HSE run on corundum (Al2O3), C_O–La_Al pair, charge +1, spin 1/2, about C1 symmetry, nucleus: Al with 4 O at 1.75 to 2.14 Å and 1 C at 1.94 Å, 1.94 Å from the atom with the most spin (remark: this charge is never the stable one; the isotropic part lacks core polarization) finished: isotropic component of the aluminum-27 hyperfine interaction = 84.0 MHz, b(²⁷Al) = (A∥ − A_iso)/2 = 8.24 MHz
HSE run on 2H-AlN, S_N–V_N pair, charge +1, spin 1/2, about C1 symmetry, nucleus: Al with 2 N at 1.87 to 1.88 Å and 1 S at 2.27 Å, with the most spin (remark: the isotropic part lacks core polarization) finished: isotropic component of the aluminum-27 hyperfine interaction = 286 MHz, b(²⁷Al) = (A∥ − A_iso)/2 = 22.4 MHz